triclinic CaLa9Cr5Ti5O30 (space group #1) by r2SCAN+U => net magnetic moment 0.0 μB per atom
rhombohedral Ba2PaAmO6 (space group #166) by r2SCAN => net magnetic moment 0.0 μB per atom
graftonite Fe3(PO4)2 (space group P21/c) by r2SCAN+U => net magnetic moment 0.0 μB per atom
orthorhombic Sc6Co5Zn (space group #71) by r2SCAN => net magnetic moment 0.2 μB per atom
monoclinic BaCa3Zn (space group #11) by r2SCAN => net magnetic moment 0.0 μB per atom
monoclinic K2CeCrSe4 (space group #10) by r2SCAN+rVV10 => net magnetic moment 0.5 μB per atom
triclinic Ba6Co25S27 (space group #2) by r2SCAN => net magnetic moment 0.0 μB per atom
triclinic Li4MnSnW2O12 (space group #1) by r2SCAN+U => net magnetic moment 0.1 μB per atom